First-principles data

r2SCAN+rVV10 predicts that one H2S molecule on free-standing monolayer 1H-MoS2 with a vacancy of one Mo and all its six S neighbours (dissociated and chemisorbed) (remark: one such state, which may not be the lowest) has a centre-of-mass height above the mid-plane of the sheet of 1.41 Å, a centre-of-mass distance from the centre of the defect measured parallel to the sheet of 1.39 Å, a Bader charge of the molecule's atoms together of -0.83 e, a shortest contact distance d_min from S in the molecule to Mo in the sheet of 2.43 Å, a shortest contact distance d_min from H in the molecule to Mo in the sheet of 1.85 Å and a longest S-H distance between the molecule's formerly bonded atoms of 2.923 Å.